Computed values

We ran HSE06 ΔSCF on r²SCAN+rVV10 geometries on an F atom (in ClF2; bonded to Cl; F-Cl 1.71 Å) of reacted ClF3 (split into ClF2 (on O) and F (on Hf)) on monoclinic HfO2 with a fluorinated (001) face carrying bridging fluorine at an areal density of 7.6 nm⁻² (adsorbed at an areal density of 0.95/nm²) (remark: its lab check passed, but had no case like this; one of several forms of this termination; the surface is metastable, as it has a lower form; other products may be lower) and found that its F 1s BE (vs. E_vac of the adsorbate-free surface, one-point calibration to experiment) is 690.37 eV.